Q: What does HSE06 give for calcium selenide (P63/mmc)?
A: The calculated minimum direct band gap is 3.557 eV.
In the lab, CaSe (phase not stated) shows a smallest direct gap of 4.9 eV (2 K, at X).

Task: estimate the HSE06 result for intermetallic RhPtAl2 (Pmmm).
Answer: enthalpy of formation -1.23 eV atom⁻¹

Task: estimate the HISS result for the magnesium lanthanum titanium oxide MgLa2TiO6 (C2/m) (+2.4% [001] uniaxial strain, lateral dimensions fixed).
Answer: calculated minimum direct band gap 5.654 eV

Task: estimate the r2SCAN result for the tantalum aluminum gallium germanide Ta8AlGaGe2 (P422) (biaxial ε∥ = +1.2%, (001) plane).
Answer: V/N 17.0 Å3/atom